{"formula": "gas-phase dissociative electron attachment e⁻ + GaPhCl2 → GaCl2⁻ + Ph", "xc": "r²SCAN-D4//ωB97X-D3(BJ)", "remark": "not checked against measurements", "thermodynamic threshold energy at 0 K [eV]": 0.46}
{"formula": "amorphous In₂O₃ (a-In₂O₃)", "case": "In atom (bonded to 6 O; 3.96 Å from the defect) at an O vacancy (charge +2; the missing O was bonded to 3 In; nearest metals In at 2.5 Å, In at 2.7 Å, In at 2.8 Å, In at 2.9 Å and In at 3.6 Å)", "xc": "LAK on r²SCAN geometries", "remark": "such values missed their lab check, which had only other elements; a learned potential made the glass", "¹¹⁵In quadrupolar coupling constant C_Q [MHz]": 172}
{"formula": "monoclinic HfO₂", "case": "Mg-on-Hf substitution, charge -1, spin 1/2, about C1 symmetry, nucleus: Mg with 6 O at 2.02 to 2.25 Å, part of the defect, 2.17 Å from the atom with the most spin", "xc": "PBEsol on HSE06 geometries", "remark": "this charge is never the stable one", "²⁵Mg quadrupolar coupling constant CQ [MHz]": 3.82, "net spin within the atom's Voronoi cell [electrons]": -0.003}
{"formula": "the aqueous cleavage of the Ge-O bond of GeCl(OH)2-OGeH3 (a cluster model of GeO2) by acid hydrolysis with H3O⁺", "case": "3 further explicit waters, etchant at 1 mol/L, associative path", "xc": "ωB97M-V/SMD//B3LYP-D4", "remark": "this method missed its lab check", "gas-phase electronic energy term in the Gibbs free energy barrier ΔG‡ at 25 °C [kJ/mol]": -76.7, "implicit-solvent correction to the activation free energy at 25 °C [kJ/mol]": 55.8, "ΔZPE term of the free-energy barrier ΔG‡ at 25 °C [kJ/mol]": 13.4, "thermal enthalpy contribution to the Gibbs free energy of activation at 25 °C [kJ/mol]": -6.1, "−TΔ‡S (25 °C) [kJ/mol]": 66.0}
{"formula": "clean Cu(111) surface", "case": "inhibitor layer of ethanol (bound by EtOH → C2H5O* + ½ H2), 1.48 nm² periodic slab, molecular surface concentration 0.7 nm⁻²", "xc": "r²SCAN+rVV10", "work function (WF) [eV]": 4.55}
{"formula": "Si", "case": "Pt on a lattice site paired with an interstitial F atom, charge 0, spin 1/2, about Cs symmetry, nucleus: Si with 4 Si at 2.33 to 2.36 Å, 3.86 Å from the atom with the most spin, mean of 2 alike", "xc": "DD-PBE0 on HSE06 geometries", "remark": "sensitive to the k-mesh; the isotropic part lacks core polarization", "A_iso(²⁹Si) [MHz]": -21.5, "axial spin-dipolar term b of the ²⁹Si A-tensor (A∥ = a_iso + 2b) [MHz]": -3.03}
{"formula": "PtCaP", "sg": "No. 26", "case": "crystal structure from r2SCAN, cell edges a, c, b in order of increasing length", "xc": "r²SCAN + SOC + Boltzmann transport with a constant mean free path", "remark": "not checked against measurements; its Fermi surface is small, so slight doping could change this greatly; it has a gap, or nearly one, in some functional, so may be no metal", "orbital MR (B ⊥ I, Bλ = 100 T nm, three-axis average) [%]": 1.5, "orbital MR (B ⊥ I, Bλ = 1000 T nm, three-axis average) [%]": 100, "longitudinal Lorentz-force magnetoresistance Δρ/ρ0 (three-axis mean, B × mean free path = 100 T nm) [%]": 0.039, "longitudinal Lorentz-force magnetoresistance Δρ/ρ0 (three-axis mean, B × mean free path = 1000 T nm) [%]": 0.56}
{"formula": "4H-SiC", "case": "interstitial He (Heᵢ) diffusion, path: the lowest for long-range travel within one plane, charge 0", "xc": "PBEsol", "remark": "not checked against measurements", "migration energy [eV]": 2.05}